formula  space group  theory  result
Sr4O3F2  C2/m  DFT-r2SCAN  per-atom electron population of the occupied O(2p) states 5.4; band center ε_2p − E_VBM of occupied O states -0.53 eV; per-atom electron population of the occupied F(2p) states 5.8; band center ε_2p − E_VBM of occupied F states -4.18 eV
copper cobalt chromium fluoride CuCoCrF6  P-31c  r2SCAN+U  Co quadrupolar coupling magnitude 95.3 MHz; highest zero-field quadrupole resonance frequency of the Co nuclei 20.4 MHz; V_zz at the Cr nucleus 0.83 ×10²¹ V/m²; (V_xx − V_yy)/V_zz at the Cr site 0.00; Cr quadrupolar coupling magnitude 3.02 MHz; highest zero-field quadrupole resonance frequency of the Cr nuclei 1.51 MHz
lanthanum silver silicide LaAgSi  P63mc  DFT-r2SCAN  11 component of the elastic stiffness tensor in Voigt notation 162 GPa; 12 component of the elastic stiffness tensor in Voigt notation 55.1 GPa; 13 component of the elastic stiffness tensor in Voigt notation 50.7 GPa; 33 component of the elastic stiffness tensor in Voigt notation 99.4 GPa; 44 component of the elastic stiffness tensor in Voigt notation 43.5 GPa
titanium iron germanide Ti4Fe7Ge6  Im-3m  DFT-r2SCAN  atomic volume 13.7 Å^3/atom
iron neptunium bromide FeNpBr6  P-31m  r2SCAN+U+rVV10  highest spin moment in any atom-centred sphere 3.66 μB
ZrTiMn4  R3m  DFT-r2SCAN  slope of ln(magnetic moment) vs. ln(volume) 1.63; bulk modulus 74.6 GPa
Hf4ZrCu intermetallic  P4/mmm  DFT-r2SCAN  small-sphere absorption in water over the 400–700 nm range 17 μm²/μm³; small-sphere absorption in water over the 700–1350 nm range 4.5 μm²/μm³
barium dysprosium cobalt oxide BaDy2CoO5  Pnma  r2SCAN+U  per-atom electron population of the occupied Ba(5p) states 5.9; band center ε_5p − E_VBM of occupied Ba states -11.61 eV; per-atom electron population of the occupied Dy(5d) states 1.3; band center ε_5d − E_VBM of occupied Dy states -3.14 eV; per-atom electron population of the occupied Co(3d) states 7.2; band center ε_3d − E_VBM of occupied Co states -2.90 eV
Ag5Au2Ge  Pbam  DFT-r2SCAN  per-atom electron population of the occupied Ge(4p) states 3.1; centroid of the occupied Ge 4p PDOS (E_F = 0) -3.66 eV
Co3Ir intermetallic  Imm2  DFT-r2SCAN  partial DOS of Co 3d states at E_F per eV and Co atom 0.79; partial DOS of Ir 5d states at E_F per eV and Ir atom 0.84
zinc indium tin selenide ZnInSnSe4  Imma  r2SCAN+rVV10  maximum ρλ over the transport axes 44.5 ×10⁻¹⁶ Ω m²
Cs2YbBr2F2  I4/mmm  r2SCAN+rVV10  calculated smallest direct band-gap energy E_g,dir 0.59 eV; calculated E_g^SOC 0.09 eV